Relaxed structures from a DFT study of the aqueous cleavage of the Mo-O bond of MoO2(OH)-OMoO2OH (a cluster model of MoO3) by H3PO4; no further explicit waters

They can include metastable forms and fragments. Learned potentials proposed many of the starting structures.

The reactants' complex (5 H, 2 Mo, 11 O and 1 P atoms, singlet), relaxed in B3LYP-D4 in a continuum of water:
19
pbc="F F F"
O -2.475 0.034 -0.674
Mo -2.29 -0.407 0.971
O -3.812 -0.738 1.647
O -1.506 0.993 1.859
O -1.181 -1.93 1.061
Mo 0.432 -2.555 0.336
O 0.735 -4.107 0.939
O 0.291 -2.658 -1.348
O 1.853 -1.373 0.719
O 1.441 2.851 -1.788
P 0.842 1.719 -0.869
O -0.117 0.879 -1.791
O 0.178 2.224 0.363
O 2.142 0.883 -0.643
H -0.824 1.521 1.305
H 2.431 -1.52 1.491
H 0.806 3.536 -2.063
H 2.043 0.041 -0.11
H -0.99 0.606 -1.407

The products' complex (5 H, 2 Mo, 11 O and 1 P atoms, singlet), relaxed in B3LYP-D4 in a continuum of water:
19
pbc="F F F"
O -0.327 0.522 2.323
Mo -0.861 -1.073 2
O -1.151 -1.882 3.461
O -2.455 -0.965 0.982
O 0.46 -1.968 1.09
Mo -0.893 0.267 -2.176
O -1.204 0.839 -3.742
O -0.637 -1.403 -2.252
O -2.363 0.622 -1.121
O 1.52 1.769 0.796
P 1.861 0.921 -0.479
O 2.169 -0.506 -0.201
O 3.014 1.722 -1.185
O 0.679 1.118 -1.483
H -3.181 -1.601 1.116
H -2.504 0.021 -0.326
H 0.843 1.355 1.398
H 1.143 -1.43 0.557
H 3.888 1.672 -0.757

An intermediate (5 H, 2 Mo, 11 O and 1 P atoms, singlet), relaxed in B3LYP-D4 in a continuum of water:
19
pbc="F F F"
O 2.748 0.457 0.306
Mo 2.312 -0.816 -0.805
O 1.527 -0.122 -2.196
O 3.723 -1.656 -1.298
O 1.046 -1.992 0.082
Mo -0.56 -1.799 0.965
O -1.307 -3.296 1.216
O -0.28 -1.089 2.485
O 0.819 1.468 1.709
O -0.974 0.624 -2.187
P -1.652 0.788 -0.798
O -1.08 1.836 0.092
O -3.137 1.055 -1.23
O -1.637 -0.631 -0.101
H -3.742 1.322 -0.515
H 0.534 0.703 2.26
H 0.009 0.373 -2.188
H 0.038 1.638 1.04
H 1.614 1.135 1.162

An intermediate (5 H, 2 Mo, 11 O and 1 P atoms, singlet), relaxed in B3LYP-D4 in a continuum of water:
19
pbc="F F F"
O 0.354 2.335 -1.202
Mo 0.967 0.931 -2.213
O 1.42 1.505 -3.743
O 2.335 0.227 -1.468
O -0.398 -0.383 -2.337
Mo -1.474 -1.33 -1.136
O -0.76 -2.819 -0.779
O -2.992 -1.643 -1.813
O 2.039 -1.319 0.865
O -0.371 1.768 1.205
P -0.919 0.455 1.637
O 0.078 -0.551 2.253
O -1.997 0.556 2.78
O -1.646 -0.264 0.425
H -2.673 1.246 2.657
H 0.895 -0.843 1.673
H 0.108 2.144 -0.227
H 2.871 -1.25 1.36
H 2.165 -0.764 0.064

An intermediate (5 H, 2 Mo, 11 O and 1 P atoms, singlet), relaxed in B3LYP-D4 in a continuum of water:
19
pbc="F F F"
O -2.826 -0.675 0.818
Mo -2.454 0.781 0.027
O -1.462 1.863 1.225
O -3.915 1.539 -0.371
O -1.53 0.439 -1.556
Mo 0.16 -0.389 -1.933
O 0.828 0.772 -2.969
O 2.167 -1.166 -1.622
O -0.285 -1.721 -2.871
O 0.961 0.97 1.887
P 1.19 -0.462 1.286
O 0.707 -1.52 2.36
O 2.614 -0.72 0.954
O 0.245 -0.6 0.064
H 0.058 1.362 1.705
H 2.834 -0.865 -2.264
H -1.631 2.822 1.275
H -0.203 -1.404 2.688
H 2.542 -1.026 -0.702

An intermediate (5 H, 2 Mo, 11 O and 1 P atoms, singlet), relaxed in B3LYP-D4 in a continuum of water:
19
pbc="F F F"
O -0.931 -2.526 0.067
Mo -2.126 -1.323 -0.052
O -3.618 -2.049 -0.416
O -2.301 -0.443 1.565
O -1.574 -0.137 -1.431
Mo 0.886 0.714 -1.625
O 0.088 2.035 -2.32
O 2.529 1.105 -1.642
O 0.845 -0.819 -2.703
O 0.512 0.558 0.269
P 1.064 0.477 1.726
O 1.882 1.798 1.994
O 2.166 -0.642 1.788
O -0.015 0.191 2.698
H -1.456 -0.219 2.072
H -0.013 -1.082 -3.086
H -2.223 0.291 -2.017
H 1.376 2.63 1.954
H 2.908 -0.559 1.161
